{"compound": "Ge₃N₈Si₂Sn", "space_group": "Pm", "method": "MACE-MPA-0 (machine-learned potential)", "remark": "doubtful: the cell and its end members may not have kept one structure", "energy of mixing from Ge3Si3N8 and Ge3Sn3N8 in the P-6 structure [meV/atom]": 47.11}